IrLu2SiTe (#160) by r²SCAN → V/N 23 Å³ per atom
Cl6CoS (#148) by r²SCAN → density 2.96 g cm⁻³, formation energy with respect to competing phases 187 meV/atom, cohesive energy 2.31 eV/atom